rubidium lithium bismuth chloride Rb2LiBiCl6 (space group P4/mmm) by DFT (LDA) → hole eff. mass (directional harmonic avg.) 0.199 m₀
scandium indium aluminum nitride ScInAlN3 (space group P3m1), lattice parameters set to ScGaAlN3 values by DFT-PBEsol → lowest ω_opt(Γ) (< 0 if imaginary) 164.1 cm-1, mean high-frequency relative permittivity 7.748, orientationally averaged refractive index in the long-wavelength limit 2.784, double refraction (ne − no) -0.043